Computed values

Crystal & Space group & Theory & Remark & net magnetization [μB/atom] \\
\hline
Sr$_2$Ge$_2$Si & Cmcm, No. 63 & r2SCAN & - & 0.00 \\
sodium hexafluoroantimonate (NaSbF$_6$) & R$\bar{3}$, No. 148 & r2SCAN & - & 0.00 \\
KTP-type NaV(PO$_4$)F & - & r²SCAN+U & the magnetic order is undecided & 0.25 \\
BaVSe$_4$ & P31c, No. 159 & r2SCAN & the magnetic order is undecided & 0.06 \\
H$_2$Si$_2$CO$_3$ & R3m, No. 160 & r²SCAN+rVV10 & - & 0.00 \\
Cu$_2$ThO$_4$ & I4$_1$/a, No. 88 & r²SCAN+U & - & 0.00 \\
lutetium pyrogermanate (Lu$_2$Ge$_2$O$_7$) & P4$_1$2$_1$2, No. 92 & r2SCAN & - & 0.00 \\
RbIn3 & P4/mmm & r2SCAN & - & 0.00 \\
ScAlZrSe$_5$ & P3m1, No. 156 & r²SCAN+rVV10 & - & 0.00 \\
magnesium acetylide (MgC$_2$) & P6/mmm, No. 191 & r2SCAN & - & 0.00 \\
CoSnNbO$_6$ & P2, No. 3 & r²SCAN+U+rVV10 & - & 0.00 \\
Cr2SnGe & P21/m & r2SCAN & - & 0.00 \\
Ni2Pd6Te & Cmmm & r2SCAN & the magnetic order is undecided & 0.30 \\
Ta3BC2 & I41/amd & r2SCAN & - & 0.00 \\
trigonal silver fulminate (AgCNO) & R$\bar{3}$, No. 148 & r²SCAN+rVV10 & - & 0.00 \\
NbPdS3 & R-3 & r²SCAN+rVV10 & - & 0.00 \\
ZrTi$_3$Nb$_2$Mn$_{12}$ & P$\bar{6}$2m, No. 189 & r2SCAN & - & 0.00 \\
MnInAl$_2$ & P4/nmm, No. 129 & r2SCAN & the magnetic order is undecided & 0.08 \\
CuCoCr$_2$Te$_6$ & I4$_1$/amd, No. 141 & r²SCAN+rVV10 & - & 0.00 \\
Gd$_2$Ni$_2$O$_5$ & P4/mmm, No. 123 & r²SCAN+U & - & 0.00 \\
ordered In$_{0.25}$Al$_{0.75}$N & R3m, No. 160 & r2SCAN & - & 0.00 \\
BaSn$_2$As$_2$ & P4$_2$mc, No. 105 & r²SCAN+rVV10 & - & 0.00 \\
LiLa$_4$MoRe$_2$O$_{12}$ & P$\bar{1}$, No. 2 & HSE06 & - & 0.15 \\
CaMgCu$_2$As$_2$ & P$\bar{3}$m1, No. 164 & r2SCAN & - & 0.00 \\
Ni3Ti5Cl24 & C2/m & r²SCAN+U+rVV10 & the magnetic order is undecided & 0.06 \\
Co$_5$Al$_2$Te$_3$ & P$\bar{3}$m1, No. 164 & r²SCAN+rVV10 & the magnetic order is undecided & 0.33 \\
FeMoCl6 & P-31m & r²SCAN+U+rVV10 & - & 0.00 \\
CoMnN & P4/mmm, No. 123 & r2SCAN & - & 0.58 \\
BaLaO2 & P63/mmc & r2SCAN & - & 0.00 \\
CuCoIn$_2$Se$_5$ & P1, No. 1 & r²SCAN+rVV10 & the magnetic order is undecided & 0.01 \\
Cr2RuS5 & Pmn21 & r²SCAN+rVV10 & the magnetic order is undecided & 0.19 \\
LiPd7 & Fm-3m & r2SCAN & the magnetic order is undecided & 0.20 \\